Computed values

Compound & Space group & Case & Method & Remark & Result \\
\hline
orthorhombic Si1 Ti1 & Pnma & anti-site disordering, long-range order parameter 0.50, where 1 is ordered and 0 random & DFT-PBEsol & the lattice partly rebuilt itself on relaxing; a cell changed shape, which a film might not allow & root-mean-square displacement of atoms from their ideal lattice positions 0.90 angstrom; largest principal strain against the perfect crystal at equal volume (in any cell, uncertain by up to 2 points) 16.0 % \\
single gas-phase pair of neutral Si and S atoms & - & lowest electronic state found, the interaction energy over the bare nuclei's repulsion & scalar-relativistic r2SCAN & not checked against measurements & screening function at an interatomic distance of 0.9 Å 0.0252; screening function at an interatomic distance of 1 Å 0.0188; screening function at an interatomic distance of 1.1 Å 0.0134; screening function at an interatomic distance of 1.2 Å 0.00868; screening function at an interatomic distance of 1.3 Å 0.00489; screening function at an interatomic distance of 1.4 Å 0.00199 \\
polar orthorhombic (Pca21) HfO2 with Sr on 3.12% of the cation sites and compensating vacancies on 1.56% of the O sites & - & (111) film at +2% biaxial strain, one quasi-random Hf31SrO63 cell & DFT-PBEsol & not checked against measurements & mean strain-clamped static permittivity, electronic plus ionic 24.9; out-of-plane static dielectric constant at fixed strain 23.3; direction-averaged optical permittivity 5.06; static dielectric constant along the long a axis at fixed strain 21.7; ε$_{22}$^S (static) 26.9; ε$_{33}$^S (static, polar axis c) 26.1 \\
adsorbate-free Ru(0001) against model SiOCH (methylated a-SiO$_2$, 2.8 Si-bound CH$_3$ and 1.4 OH per square nanometre) & - & initial uptake of dicarbonyl(cyclopentadienyl)(ethyl)ruthenium after the inhibitor aniline (100 Pa; a full layer wherever it stays), precursor at 10 Pa & transition-state theory on r2SCAN+rVV10 (no better than guessing on published processes) & this method missed its lab check on sticking probabilities; first steps on ideal surfaces, not a film's selectivity; one patch of a glass that a learned potential made; the slab may have a lower form; this approach missed its lab check on selectivity; uptake on Ru(0001) may be too high; uptake on SiOCH is rough & orders of magnitude by which uptake on Ru(0001) is faster than on SiOCH at 150 °C 15.0; orders of magnitude by which uptake on Ru(0001) is faster than on SiOCH at 250 °C 12.3; orders of magnitude by which uptake on Ru(0001) is faster than on SiOCH at 350 °C 10.4 \\
cyclo[CH$_2$CHCHCHCHCH]* on Si-terminated tetragonal MoSi$_2$(112) & - & - & rev-vdW-DF2 & - & sum of net atomic Bader charges over the adsorbate -1.61 e; work function change upon adsorption at one adsorbate per 1.24 nm² -0.26 eV; highest harmonic vibrational frequency of the adsorbate 3067 cm^-1 \\
amorphous In-Ga oxide (In:Ga = 3:1) & - & In atom (bonded to 5 O at 1.99 to 2.31 Å), defect-free, quenched sample 4 & HSE06 on r2SCAN geometries & such values missed their lab check, which had only other elements; a learned potential made the glass & ¹¹⁵In C_Q -451 MHz \\
otherwise adsorbate-free Ge(001)-2×1 at −1.5% in-plane strain & - & reaction SiH2* → SiH* + H* (decomposition of an adsorbed fragment; the group's H moves to a surface Ge atom that is two bonds from its site) bridging the two atoms of one dimer (Ge and Ge), 2.48 nm² cell & r2SCAN+rVV10 & not checked against measurements & net energy change on reaction, ΔE 0.32 eV \\
non-crystalline In–Ga–Zn oxide with [In]:[Ga]:[Zn] = 2:3:1 & - & Ga atom (bonded to 4 O; 2.92 Å from the defect) at an O vacancy (charge 0; the missing O was bonded to 2 In and 1 Ga; nearest metals In at 2.2 Å, In at 2.3 Å, Ga at 2.9 Å, In at 3.0 Å and Zn at 3.4 Å) & HSE06 on r2SCAN geometries & such values missed their lab check; a learned potential made the glass; it may ionize in a larger cell & C_Q(⁷¹Ga) -22.3 MHz \\
gas-phase ion-pair formation e⁻ + GaMe3(NCMe) → GaMe3⁻ + MeCN⁺ + e⁻ & - & NCMe: acetonitrile & B2GP-PLYP-D3(BJ)//ωB97X-D3(BJ) & not checked against measurements & thermodynamic energy threshold E$_{thr}$ at 0 K 12.73 eV \\
gas-phase dissociative electron attachment e⁻ + RuCpMe → RuCp + CH3⁻ & - & - & PBE0-D3(BJ)//ωB97X-D3(BJ) & not checked against measurements & thermodynamic energy threshold E$_{thr}$ at 0 K 2.95 eV \\
dissociative (e,2e) ionization of gas-phase AlH(OH)$_2$ to OH⁺ and neutral AlH(OH) & - & - & CCSD(T)//ωB97X-D3(BJ) & not checked against measurements & thermodynamic energy threshold E$_{thr}$ at 0 K 18.51 eV \\
clean TiN(100) & - & reaction C6H6 → C6H5* + H* (by C-H scission, on the surface's metal atoms), 1.16 nm² cell & optB88-vdW//r2SCAN+rVV10 & not checked against measurements; its electronic state is in doubt & adsorbed-product state energy with respect to the isolated reactants 0.44 eV \\